DFT results

Formula  Space group  System  Functional  Result
ordered W$_{0.5}$Mo$_{0.5}$Se$_2$  -  2D sheet, ε$_{xx}$ = +2.25%, other strain components zero, x ∥ shortest lattice vector  revPBE  m$_e$* 0.42 m0
TaNb7C4N4  C2  +0.8% biaxial strain in the (001) plane  PBEsol  volume 11 Å³ per atom
zinc-blende InAs  F-43m  -3% biaxial strain in the (001) plane  PBEsol  wavenumber of the lowest-lying optical phonon at the Brillouin zone centre (negative if imaginary) 213.8 cm-1
La1 Li3  Pm-3m  -  PET-OMat-S (machine-learned potential)  formation energy 0.3 eV/atom